First-principles data

| Crystal | Space group | System | Functional | Remark | Result |
|---|---|---|---|---|---|
| BaSn3 | - | (0001) thin film, about 8 Å thick | DFT-PBEsol | - | lattice constant a 7.186 Å; average nearest-neighbor distance 3.184 Å; out-of-plane distance between the outermost atoms 5.225 Å |
| (11-20)-oriented rhombohedral MgSc2Hf surface | R-3m | 11.1 Å film | optPBE-vdW | doubtful: it includes the strain energy of another functional's geometry | surface energy γ 1.32 J m-2 |
| BaSrIrGa | Cm | - | DFT-HSE06 | - | computed band gap 0.00 eV |
| (0001)-oriented rhombohedral Rh3Ga2Al2 surface | R-3m | 20.2 Å film | DFT (LDA) | - | WF 4.83 eV |